## surface formed when 5.1 F atoms per nm² are added to clean Si(100) with p(2×2) dimer buckling, recoil ejection of SiF from the surface, COM kick to SiF along the outward normal, E$_{recoil}$ = 8.243 eV, 3 Si-Si bonds to slab, group's Si at depth 1.51 Å from topmost atom, A$_{cell}$ = 1.18 nm², T = 0 K, one run
r2SCAN molecular dynamics results
sum of the sphere-projected local magnetic moments on the SiF at 9.11 fs: 0.00 μB
sum of the sphere-projected local magnetic moments on the SiF at 19.12 fs: 0.00 μB
sum of the sphere-projected local magnetic moments on the SiF at 31.21 fs: 0.21 μB
sum of the sphere-projected local magnetic moments on the SiF at 46.28 fs: 0.10 μB
sum of the sphere-projected local magnetic moments on the SiF at 62.44 fs: 0.00 μB
sum of the sphere-projected local magnetic moments on the SiF at 83.3 fs: 0.00 μB